{"compound": "Pt2Co5Ni3", "space_group": "P3m1", "method": "PBEsol+DMFT", "largest screened d-shell local moment in the paramagnetic phase [Bohr magnetons]": 1.377, "maximum equal-time d-shell moment [Bohr magnetons]": 1.820, "mass enhancement m*/m": 2.776}
{"compound": "TiGe2O6", "space_group": "P-31m", "method": "r²SCAN", "theoretical density [g/cc]": 5.543, "mean nearest-neighbour (NN) spacing [Å]": 1.902, "lattice constant a [Å]": 4.813, "lattice constant c [Å]": 4.318, "average distance from the Ti site to its 6 nearest neighbors [Å]": 1.992}
{"compound": "SbInO3", "space_group": "Pnma", "system": "[010]–[001] shear strain: +1.2%", "method": "evGW0@r²SCAN", "calculated smallest direct gap [eV]": 3.221}
{"compound": "V2PdSi2", "space_group": "P4/mbm", "method": "BEEF-vdW", "density of states within about 0.2 eV of the Fermi energy [states/eV per atom]": 0.884}
{"compound": "PtIrCu2Al6", "space_group": "P3m1", "method": "GGA-PBEsol", "volume per atom [Å3/atom]": 15.3}
{"compound": "cesium tetrafluoroantimonate (CsSbF4)", "space_group": "C2", "method": "GGA-PBEsol", "calculated VBM–CBM gap [eV]": 4.29}
{"compound": "Ag3BiGa2Se6", "space_group": "I-4", "method": "PET-MAD-S 1.6 (machine-learned potential)", "remark": "without LO-TO splitting", "highest-frequency Γ mode without LO–TO splitting [cm^-1]": 238}
{"compound": "zirconium trisulphide (ZrS3)", "space_group": "Cmcm", "system": "3 GPa", "method": "DD-r²SCANH", "calculated VBM–CBM gap [eV]": 1.81, "experiment": "ZrS3 (ZrSe3 type, P21/m) at ambient pressure: optical gap = 2.2 eV (optical absorption)"}